| Formula | Symmetry | Functional | Result |
|---|---|---|---|
| Cs5N2I4 | P2/m | r2SCAN+rVV10 shifted to the HSE06 gap | 589 nm birefringence 0.142; lowest photon energy with direct absorption coefficient α_dir ≥ 1 μm⁻¹ 2.23 eV |
| Tl3Ac2NpS6 | C2/m | r2SCAN+rVV10 shifted to the HSE06 gap | 589 nm birefringence 0.129 |